First-principles data

Compound  System  Functional  Remark  Result
Cu segregant at the Ti-terminated Mo(110)/TiN(111) coincidence interface  A = 0.98 nm² per solute, coincidence lattice of 14:13 surface meshes, azimuthal rotation 0.8°, TiN strained by 0.2% and -2.7%  r2SCAN  not checked against measurements; an idealized interface, with no sites tried inside the TiN  segregation energy from a substitutional site in bulk Mo (negative if bound) (most stable site) -0.37 eV
Ti segregated to the coincidence interface between Mo(110) and Si-terminated 3C-SiC(111)  on the most loosely packed Mo site, 0.84 nm²/solute, 6:5 matched surface cells, rotated 19.5°, SiC strained by 2.3%/0.2%  r2SCAN  not checked against measurements; an idealized interface, with no sites tried inside the SiC  segregation energy from a substitutional site in bulk Mo (negative if bound) -0.19 eV
Sn at the Σ11 (332)[1-10] symmetric tilt grain boundary in bcc Mo  solute concentration at the boundary of 1 atom/0.93 nm²  r2SCAN  this method missed its lab check  segregation energy from a substitutional site in bulk Mo (negative if bound) (most stable site) -0.74 eV
interfacial Si at coincident Mo(110)/w-AlN(000-1) (N-terminated)  A = 0.84 nm² per solute, coincidence lattice of 6:5 surface meshes, azimuthal rotation 19.5°, AlN strained by 1.4% and -0.6%  PBEsol  not checked against measurements; an idealized interface, with no sites tried inside the AlN  segregation energy from a substitutional site in bulk Mo (negative if bound) (most stable site) -0.37 eV
S at the Mo/β-Si3N4 coincidence phase boundary, (110) plane of Mo against (0001) plane of β-Si3N4  A = 1.05 nm² per solute, coincidence lattice of 15:2 surface meshes, azimuthal rotation 19.5°, Si3N4 strained by 3.6% and 1.5%  RPBE  not checked against measurements; an idealized interface, with no sites tried inside the Si3N4  segregation energy from a substitutional site in bulk Mo (negative if bound) (most stable site) -2.39 eV
Mg at the Mo(110)/α-Al2O3(0001) coincidence interface with Al-terminated α-Al2O3  A = 0.77 nm² per solute, coincidence lattice of 11:4 surface meshes, azimuthal rotation 7.1°, Al2O3 strained by 2.4% and -3.9%  PBEsol  not checked against measurements; an idealized interface, with no sites tried inside the Al2O3; the cell's two interfaces act on each other across the thin layer  segregation energy from a substitutional site in bulk Mo (negative if bound) (most stable site) -2.09 eV
P at the Mo(110)/Ru(0001) coincidence interface  one impurity atom per 1.05 nm², near-coincidence match of 15:16 surface cells, in-plane rotation 24.7°, misfit accommodated by straining the ruthenium 3% and 0.9%  r2SCAN  not checked against measurements; an idealized interface, with no sites tried inside the Ru  segregation energy from a substitutional site in bulk Mo (negative if bound) (most stable site) -1.14 eV
Re at the coincidence interface of Mo(110) with N-terminated WC-type TaN(0001)  one solute atom per 1.05 nm², matched at 15:14 surface cells, rotated by 0.4°, TaN strained by 1.4% and -0.7%  r2SCAN  not checked against measurements; an idealized interface, with no sites tried inside the TaN  segregation energy from a substitutional site in bulk Mo (negative if bound) (most stable site) -0.28 eV